DFT results

V on Si's site with added H near the interface of nitrided SiO2 on the polar faces of 4H-SiC, interface 1, nitrided SiO2 against the Si face ((0001)) of 4H-SiC, 3.1 Å into the 4H-SiC | HISS (remark: one site in one model; shallow levels aren't counted) | most stable defect charge state at the valence-band edge of 4H-SiC: 2 e | equilibrium defect charge with EF aligned to the bottom of the conduction band of 4H-SiC: -2 e